DFT results

DFT (PBE) gives PbSi3C2Ge2 (space group Pm) (+1% uniaxial deformation along [001]) a unit cell dimension a of 6.233 Å, a unit cell dimension b of 3.207 Å, a c of 14.37 Å, a D_calc of 5.428 g cm⁻³, a ⟨dNN⟩ of 2.137 Å and a minimum first-shell coordination distance d_min of Si of 1.847 Å.